Relaxed structures from a DFT study of Ar on W's site at the ⟨100⟩ edge dislocation in W (Im-3m)

They can include metastable forms and reference structures, such as a clean host or a free molecule. Learned potentials proposed many of the starting structures, and made any amorphous part.

The defect in the dipole's cell (ArW587), relaxed in PBEsol with the first 376 atoms held:
588
Lattice="33.445 0 0 0.0809 31.2054 2.2307 0 0 8.9226" pbc="T T T"
W 2.45 0.112 2.232
W 5.795 0.27 2.232
W 12.425 0.322 2.232
W 9.115 0.389 2.233
W 30.802 2.045 2.232
W 0.664 2.185 2.232
W 3.999 2.333 2.232
W 14.274 2.309 2.232
W 7.396 2.539 2.232
W 10.779 2.627 2.232
W 25.859 4.076 2.231
W 19.402 4.161 2.232
W 29.096 4.163 2.231
W 16.137 4.323 2.232
W 32.348 4.284 2.231
W 2.171 4.414 2.232
W 12.809 4.541 2.233
W 5.481 4.56 2.232
W 8.957 4.834 2.232
W 21.084 6.326 2.231
W 24.266 6.288 2.231
W 27.449 6.329 2.231
W 17.896 6.437 2.232
W 30.641 6.422 2.231
W 0.392 6.541 2.232
W 14.69 6.59 2.232
W 3.595 6.667 2.232
W 11.393 6.681 2.233
W 6.807 6.814 2.232
W 22.718 8.534 2.231
W 25.854 8.534 2.232
W 19.59 8.608 2.232
W 28.993 8.598 2.231
W 16.487 8.743 2.232
W 32.126 8.707 2.232
W 1.792 8.837 2.232
W 13.454 8.913 2.232
W 4.85 8.987 2.232
W 7.802 9.185 2.233
W 10.563 9.183 2.232
W 21.205 10.814 2.231
W 24.3 10.77 2.231
W 27.401 10.803 2.231
W 18.135 10.932 2.232
W 30.495 10.9 2.231
W 0.12 11.032 2.232
W 15.109 11.109 2.232
W 3.159 11.185 2.232
W 12.132 11.34 2.232
W 6.156 11.366 2.233
W 9.147 11.52 2.232
W 22.769 13.034 2.231
W 25.846 13.027 2.231
W 19.71 13.134 2.232
W 28.918 13.105 2.231
W 31.969 13.237 2.232
W 16.683 13.304 2.232
W 1.557 13.392 2.232
W 13.679 13.516 2.232
W 4.576 13.559 2.232
W 7.603 13.698 2.233
W 10.657 13.694 2.232
W 30.408 15.446 2.232
W 33.437 15.603 2.232
W 15.21 15.702 2.232
W 3.022 15.76 2.233
W 6.063 15.893 2.233
W 9.124 15.944 2.233
W 12.184 15.875 2.233
W 31.872 17.814 2.232
W 1.46 17.969 2.232
W 4.512 18.101 2.233
W 13.72 18.072 2.232
W 7.584 18.179 2.233
W 10.661 18.172 2.233
W 33.31 20.174 2.232
W 2.935 20.306 2.233
W 6.028 20.403 2.233
W 9.13 20.437 2.233
W 12.224 20.392 2.233
W 1.303 22.499 2.233
W 4.436 22.608 2.233
W 7.576 22.673 2.232
W 10.712 22.672 2.233
W 2.789 24.784 2.233
W 5.981 24.877 2.233
W 9.164 24.918 2.233
W 1.082 26.922 2.233
W 4.334 27.044 2.233
W 7.571 27.131 2.233
W 10.794 27.138 2.233
W 32.765 29.021 2.232
W 2.628 29.161 2.232
W 5.926 29.295 2.233
W 12.462 29.318 2.232
W 9.198 29.371 2.233
W 0.782 0.036 4.463
W 4.119 0.189 4.463
W 7.46 0.346 4.463
W 10.766 0.388 4.463
W 32.454 2.115 4.462
W 15.971 2.182 4.463
W 2.324 2.257 4.463
W 5.684 2.424 4.463
W 12.457 2.529 4.462
W 9.075 2.605 4.463
W 27.475 4.113 4.462
W 17.77 4.238 4.462
W 30.719 4.221 4.462
W 0.532 4.348 4.462
W 14.488 4.428 4.463
W 3.808 4.481 4.462
W 7.179 4.674 4.463
W 10.594 4.912 4.462
W 22.674 6.297 4.462
W 25.855 6.3 4.462
W 19.489 6.374 4.462
W 29.042 6.37 4.462
W 16.29 6.512 4.463
W 32.237 6.48 4.462
W 1.988 6.603 4.462
W 5.187 6.731 4.463
W 13.061 6.655 4.463
W 8.479 6.904 4.462
W 24.284 8.525 4.462
W 21.151 8.563 4.462
W 27.423 8.559 4.462
W 30.56 8.65 4.462
W 18.032 8.67 4.462
W 0.24 8.77 4.463
W 14.951 8.826 4.463
W 3.329 8.908 4.463
W 11.968 9.009 4.462
W 6.335 9.067 4.464
W 9.197 9.36 4.463
W 22.75 10.782 4.462
W 25.85 10.777 4.462
W 28.95 10.845 4.462
W 19.666 10.865 4.462
W 16.614 11.014 4.463
W 32.033 10.962 4.462
W 1.644 11.107 4.463
W 13.614 11.212 4.463
W 4.661 11.273 4.463
W 7.637 11.475 4.463
W 10.658 11.481 4.463
W 24.307 13.019 4.462
W 21.236 13.073 4.462
W 27.384 13.057 4.462
W 18.192 13.211 4.462
W 30.446 13.166 4.462
W 0.043 13.313 4.463
W 15.179 13.408 4.463
W 3.068 13.475 4.463
W 6.085 13.639 4.463
W 12.176 13.619 4.463
W 9.13 13.722 4.463
W 28.889 15.375 4.462
W 31.923 15.524 4.463
W 1.507 15.683 4.463
W 4.54 15.831 4.463
W 13.7 15.797 4.463
W 7.59 15.933 4.464
W 10.656 15.926 4.463
W 33.387 17.894 4.463
W 2.984 18.04 4.463
W 12.194 18.133 4.463
W 6.046 18.15 4.464
W 9.123 18.187 4.464
W 1.396 20.244 4.463
W 4.48 20.361 4.463
W 7.579 20.429 4.463
W 10.68 20.424 4.464
W 2.869 22.557 4.463
W 6.007 22.647 4.463
W 9.146 22.681 4.463
W 1.193 24.726 4.463
W 4.387 24.836 4.464
W 7.574 24.906 4.463
W 10.756 24.91 4.463
W 2.711 26.986 4.463
W 5.955 27.093 4.463
W 9.185 27.148 4.463
W 0.975 29.091 4.463
W 4.28 29.231 4.463
W 7.566 29.345 4.463
W 10.829 29.363 4.463
W 32.647 31.17 4.463
W 2.45 0.112 6.693
W 5.795 0.27 6.694
W 12.425 0.322 6.694
W 9.115 0.389 6.694
W 30.802 2.045 6.693
W 0.664 2.185 6.693
W 3.999 2.333 6.693
W 14.274 2.309 6.694
W 7.396 2.539 6.694
W 10.779 2.627 6.694
W 25.859 4.076 6.693
W 19.402 4.161 6.693
W 29.096 4.163 6.693
W 16.137 4.323 6.693
W 32.348 4.284 6.693
W 2.171 4.414 6.693
W 12.809 4.541 6.694
W 5.481 4.56 6.694
W 8.957 4.834 6.694
W 21.084 6.326 6.693
W 24.266 6.288 6.693
W 27.449 6.329 6.693
W 17.896 6.437 6.693
W 30.641 6.422 6.693
W 0.392 6.541 6.693
W 14.69 6.59 6.693
W 3.595 6.667 6.693
W 11.393 6.681 6.694
W 6.807 6.814 6.693
W 22.718 8.534 6.693
W 25.854 8.534 6.693
W 19.59 8.608 6.693
W 28.993 8.598 6.693
W 16.487 8.743 6.693
W 32.126 8.707 6.693
W 1.792 8.837 6.693
W 13.454 8.913 6.693
W 4.85 8.987 6.694
W 7.802 9.185 6.694
W 10.563 9.183 6.694
W 21.205 10.814 6.693
W 24.3 10.77 6.692
W 27.401 10.803 6.693
W 18.135 10.932 6.693
W 30.495 10.9 6.693
W 0.12 11.032 6.693
W 15.109 11.109 6.693
W 3.159 11.185 6.693
W 12.132 11.34 6.693
W 6.156 11.366 6.694
W 9.147 11.52 6.694
W 22.769 13.034 6.693
W 25.846 13.027 6.693
W 19.71 13.134 6.693
W 28.918 13.105 6.693
W 31.969 13.237 6.693
W 16.683 13.304 6.693
W 1.557 13.392 6.693
W 13.679 13.516 6.694
W 4.576 13.559 6.694
W 7.603 13.698 6.694
W 10.657 13.694 6.694
W 30.408 15.446 6.693
W 33.437 15.603 6.694
W 15.21 15.702 6.693
W 3.022 15.76 6.694
W 6.063 15.893 6.694
W 9.124 15.944 6.694
W 12.184 15.875 6.694
W 31.872 17.814 6.693
W 1.46 17.969 6.694
W 4.512 18.101 6.694
W 13.72 18.072 6.694
W 7.584 18.179 6.694
W 10.661 18.172 6.694
W 33.31 20.174 6.694
W 2.935 20.306 6.694
W 6.028 20.403 6.694
W 9.13 20.437 6.694
W 12.224 20.392 6.694
W 1.303 22.499 6.694
W 4.436 22.608 6.694
W 7.576 22.673 6.694
W 10.712 22.672 6.694
W 2.789 24.784 6.694
W 5.981 24.877 6.694
W 9.164 24.918 6.694
W 1.082 26.922 6.694
W 4.334 27.044 6.694
W 7.571 27.131 6.694
W 10.794 27.138 6.694
W 32.765 29.021 6.693
W 2.628 29.161 6.694
W 5.926 29.295 6.694
W 12.462 29.318 6.694
W 9.198 29.371 6.694
W 0.782 0.036 8.924
W 4.119 0.189 8.924
W 7.46 0.346 8.925
W 10.766 0.388 8.925
W 32.454 2.115 8.924
W 15.971 2.182 8.924
W 2.324 2.257 8.924
W 5.684 2.424 8.925
W 12.457 2.529 8.924
W 9.075 2.605 8.925
W 27.475 4.113 8.924
W 17.77 4.238 8.924
W 30.719 4.221 8.924
W 0.532 4.348 8.924
W 14.488 4.428 8.925
W 3.808 4.481 8.924
W 7.179 4.674 8.924
W 10.594 4.912 8.924
W 22.674 6.297 8.924
W 25.855 6.3 8.924
W 19.489 6.374 8.924
W 29.042 6.37 8.923
W 16.29 6.512 8.924
W 32.237 6.48 8.924
W 1.988 6.603 8.924
W 5.187 6.731 8.925
W 13.061 6.655 8.925
W 8.479 6.904 8.924
W 24.284 8.525 8.924
W 21.151 8.563 8.924
W 27.423 8.559 8.924
W 30.56 8.65 8.924
W 18.032 8.67 8.924
W 0.24 8.77 8.924
W 14.951 8.826 8.924
W 3.329 8.908 8.924
W 11.968 9.009 8.924
W 6.335 9.067 8.925
W 9.196 9.36 8.925
W 22.75 10.782 8.924
W 25.85 10.777 8.924
W 28.95 10.845 8.924
W 19.666 10.865 8.924
W 16.614 11.014 8.925
W 32.033 10.962 8.924
W 1.644 11.107 8.925
W 13.614 11.212 8.924
W 4.661 11.273 8.925
W 7.637 11.475 8.925
W 10.658 11.481 8.925
W 24.307 13.019 8.924
W 21.236 13.073 8.924
W 27.384 13.057 8.924
W 18.192 13.211 8.924
W 30.446 13.166 8.924
W 0.043 13.313 8.925
W 15.179 13.408 8.924
W 3.068 13.475 8.924
W 6.085 13.639 8.925
W 12.176 13.619 8.925
W 9.13 13.722 8.925
W 28.889 15.375 8.924
W 31.923 15.524 8.924
W 1.507 15.683 8.924
W 4.54 15.831 8.924
W 13.7 15.797 8.924
W 7.59 15.933 8.924
W 10.656 15.926 8.924
W 33.387 17.894 8.923
W 2.984 18.04 8.924
W 12.194 18.133 8.924
W 6.046 18.15 8.924
W 9.123 18.187 8.924
W 1.396 20.244 8.924
W 4.48 20.361 8.924
W 7.579 20.429 8.924
W 10.68 20.424 8.924
W 2.869 22.557 8.924
W 6.007 22.647 8.924
W 9.146 22.681 8.924
W 1.193 24.726 8.924
W 4.387 24.836 8.924
W 7.574 24.906 8.924
W 10.756 24.91 8.924
W 2.711 26.986 8.924
W 5.955 27.093 8.924
W 9.185 27.148 8.924
W 0.975 29.091 8.924
W 4.28 29.231 8.924
W 7.566 29.345 8.924
W 10.829 29.363 8.924
W 32.647 31.17 8.924
W 15.825 0.064 2.231
W 24.231 1.836 2.23
W 20.966 1.886 2.231
W 27.505 1.917 2.232
W 17.661 2.065 2.232
W 22.635 4.067 2.232
W 21.246 15.329 2.231
W 24.306 15.265 2.231
W 27.365 15.318 2.231
W 18.218 15.499 2.232
W 22.771 17.518 2.231
W 25.822 17.517 2.231
W 19.744 17.677 2.231
W 28.849 17.652 2.232
W 16.742 17.896 2.231
W 24.27 19.71 2.231
W 21.28 19.844 2.232
W 27.262 19.852 2.231
W 30.268 20.019 2.232
W 18.31 20.09 2.231
W 15.287 20.269 2.232
W 22.789 21.958 2.232
W 25.602 22.057 2.231
W 28.58 22.217 2.231
W 19.948 22.283 2.231
W 31.642 22.366 2.232
W 16.916 22.455 2.231
W 13.829 22.596 2.232
W 26.668 24.394 2.231
Ar 22.67 24.462 2.228
W 29.856 24.536 2.232
W 18.7 24.597 2.231
W 33.044 24.663 2.232
W 15.515 24.766 2.232
W 12.34 24.881 2.232
W 24.678 26.442 2.23
W 20.591 26.585 2.232
W 27.997 26.652 2.232
W 31.273 26.792 2.232
W 17.276 26.873 2.231
W 14.022 27.046 2.232
W 22.642 28.528 2.231
W 26.064 28.687 2.231
W 19.2 28.847 2.231
W 29.45 28.885 2.232
W 15.773 29.14 2.232
W 24.311 30.814 2.231
W 21.008 30.872 2.231
W 27.654 30.953 2.232
W 17.618 31.132 2.232
W 30.988 31.1 2.232
W 14.102 0.206 4.463
W 22.599 1.841 4.462
W 25.863 1.865 4.462
W 19.317 1.966 4.462
W 29.153 1.982 4.462
W 21.021 4.102 4.462
W 24.244 4.059 4.462
W 22.774 15.282 4.462
W 25.838 15.277 4.463
W 19.73 15.405 4.462
W 16.714 15.6 4.462
W 24.298 17.494 4.462
W 21.252 17.582 4.462
W 27.339 17.575 4.462
W 30.359 17.732 4.462
W 18.244 17.789 4.462
W 15.234 17.991 4.463
W 22.764 19.729 4.467
W 25.778 19.754 4.457
W 28.763 19.935 4.461
W 19.798 19.975 4.464
W 31.785 20.097 4.462
W 16.802 20.184 4.461
W 13.758 20.339 4.462
W 24.205 21.891 4.456
W 27.093 22.14 4.459
W 21.396 22.161 4.492
W 30.107 22.293 4.462
W 18.441 22.368 4.46
W 33.193 22.434 4.463
W 15.378 22.531 4.463
W 12.271 22.643 4.463
W 25.069 24.314 4.539
W 28.282 24.471 4.458
W 20.29 24.556 4.508
W 31.455 24.599 4.463
W 17.1 24.689 4.46
W 13.926 24.834 4.465
W 26.333 26.553 4.468
W 29.648 26.728 4.462
W 18.914 26.764 4.464
W 32.906 26.858 4.462
W 15.646 26.97 4.462
W 12.404 27.106 4.463
W 24.383 28.617 4.477
W 20.969 28.67 4.469
W 27.78 28.8 4.462
W 17.461 29.017 4.458
W 31.117 28.954 4.462
W 14.112 29.239 4.462
W 22.665 30.813 4.46
W 25.982 30.874 4.458
W 19.333 30.989 4.455
W 29.323 31.028 4.463
W 22.964 26.369 4.573
W 15.825 0.064 6.694
W 24.23 1.836 6.694
W 20.966 1.886 6.694
W 27.505 1.917 6.692
W 17.661 2.065 6.693
W 22.635 4.067 6.693
W 21.247 15.33 6.692
W 24.306 15.266 6.693
W 27.365 15.317 6.693
W 18.219 15.499 6.693
W 22.773 17.514 6.692
W 25.823 17.519 6.692
W 28.85 17.649 6.693
W 19.747 17.681 6.692
W 16.742 17.893 6.693
W 24.273 19.705 6.693
W 27.267 19.842 6.693
W 21.285 19.854 6.693
W 30.269 20.018 6.693
W 18.303 20.08 6.693
W 15.286 20.27 6.693
W 22.849 22.022 6.693
W 25.625 22.021 6.692
W 28.586 22.212 6.693
W 19.947 22.262 6.692
W 31.643 22.364 6.693
W 16.923 22.455 6.693
W 13.831 22.596 6.693
W 26.671 24.388 6.692
W 29.856 24.533 6.693
W 18.735 24.596 6.693
W 22.059 24.55 6.691
W 33.045 24.663 6.693
W 15.525 24.767 6.693
W 12.343 24.881 6.694
W 24.567 26.403 6.693
W 20.609 26.679 6.692
W 27.991 26.656 6.693
W 31.272 26.792 6.693
W 17.285 26.878 6.693
W 14.024 27.048 6.693
W 22.649 28.595 6.693
W 26.077 28.697 6.693
W 19.145 28.893 6.693
W 29.451 28.885 6.693
W 15.771 29.139 6.693
W 24.32 30.826 6.692
W 20.998 30.886 6.693
W 27.65 30.951 6.693
W 17.609 31.14 6.693
W 30.987 31.101 6.693
W 25.07 24.314 8.846
W 22.966 26.369 8.813
W 14.103 0.204 8.924
W 22.6 1.841 8.923
W 25.862 1.866 8.923
W 19.319 1.964 8.923
W 29.153 1.98 8.924
W 21.021 4.101 8.923
W 24.244 4.059 8.923
W 22.774 15.282 8.924
W 25.838 15.277 8.923
W 19.73 15.405 8.923
W 16.714 15.6 8.924
W 24.298 17.494 8.923
W 21.252 17.582 8.923
W 27.339 17.575 8.923
W 30.359 17.732 8.924
W 18.245 17.789 8.923
W 15.234 17.991 8.923
W 22.764 19.729 8.918
W 25.778 19.754 8.928
W 28.763 19.935 8.924
W 19.799 19.975 8.921
W 31.784 20.097 8.924
W 16.803 20.183 8.924
W 13.758 20.339 8.924
W 24.205 21.891 8.929
W 27.094 22.14 8.926
W 21.396 22.16 8.893
W 30.107 22.293 8.924
W 18.44 22.368 8.925
W 33.193 22.434 8.923
W 15.378 22.531 8.923
W 12.271 22.642 8.924
W 28.282 24.471 8.927
W 20.29 24.554 8.875
W 31.455 24.599 8.923
W 17.1 24.689 8.926
W 13.926 24.834 8.922
W 26.334 26.553 8.917
W 29.648 26.728 8.924
W 18.916 26.763 8.922
W 32.906 26.858 8.924
W 15.646 26.97 8.925
W 12.403 27.106 8.924
W 24.383 28.617 8.908
W 20.969 28.669 8.918
W 27.78 28.8 8.924
W 17.462 29.017 8.928
W 31.117 28.954 8.924
W 14.112 29.239 8.925
W 22.664 30.813 8.925
W 25.982 30.874 8.928
W 19.332 30.99 8.931
W 29.323 31.028 8.924
